Calculated properties

[HSE06] rock-salt PbTe (Fm3̄m, no. 225), (210) surface plane, a half-occupied layer of PbTe termination above PbTe, from the bulk band edges: ionization energy = 4.8 eV; vs experiment: PbTe (Fm-3m): ionisation energy = 5 eV (photoemission threshold)
[r2SCAN] Ba₂Nb₂O₇ (Cmc2₁, no. 36), (010) surface plane, O termination above BaO, from the bulk band edges: ionization energy = 6.8 eV
[HSE06] cubic Rb₂KFeF₆, (100) surface plane, a half-occupied layer of Rb termination above F, from the bulk band edges: ionization energy = 6.7 eV
[r2SCAN] Ag₃Sn₂Ge₃P₆ (I4̄3m, no. 217), (110) surface plane, a half-occupied layer of Ag termination above Ge₂P₃, from the bulk band edges: ionization energy = 5.0 eV
[r2SCAN] Sr₄PdO₆ (R3̄c, no. 167), (112̄0) surface plane, 2 Sr termination above 2 O, from the bulk band edges: ionization energy = 3.6 eV
[HSE06] inverse perovskite K₃AuO, (210) surface plane, KAu termination above K₂O, from the bulk band edges: ionization energy = 3.2 eV
[r2SCAN+U+rVV10] Rb₃Mn₂Cl₇ (I4/mmm, no. 139), (112) surface plane, Rb termination above Cl and 2 Cl, from the bulk band edges: ionization energy = 6.1 eV
[HSE06] BiMnGaO₅ (Pbam, no. 55), (001) surface plane, a half-occupied layer of Bi₂O₂ termination above MnO₂, from the bulk band edges: ionization energy = 5.3 eV
[r2SCAN+rVV10] AgC₂N₃ (Pnma, no. 62), (001) surface plane, N termination above CN and AgC, from the bulk band edges: ionization energy = 6.5 eV
[HSE06] CrThS₃ (Pnma, no. 62), (001) surface plane, 2 S termination above S, from the bulk band edges: ionization energy = 5.1 eV
[HSE06] AgAl₅Se₈ (P4̄2m, no. 111), (001) surface plane, a half-occupied layer of Ag termination above 2 Se, from the bulk band edges: ionization energy = 5.6 eV
[HSE06] TbAl₃Cl₁₂ (P3₁12, no. 151), (101̄2) surface plane, Cl termination above 2 Cl, from the bulk band edges (remark: 4f levels left out): ionization energy = 9.0 eV
[HSE06] Ba₃SnP₃ (P2₁/c, no. 14), (010) surface plane, Sn termination above P, from the bulk band edges: ionization energy = 3.7 eV
[HSE06] Ca₄ZrN₄ (P1̄, no. 2), (22̄1) surface plane, CaN (out of Ca₄ZrN₄) termination above Ca₃ZrN₃ (out of Ca₄ZrN₄) and Ca₄ZrN₄, from the bulk band edges: ionization energy = 3.3 eV
[HSE06] CuGaTeS (I212121), (110) surface, ending in CuGaS2 over CuGaTe2, from the bulk band edges: ionization energy = 5.5 eV
[r2SCAN] DyZnPO (R3̄m, no. 166), (101̄1) surface plane, Zn termination above P and O, from the bulk band edges (remark: 4f levels left out): ionization energy = 3.9 eV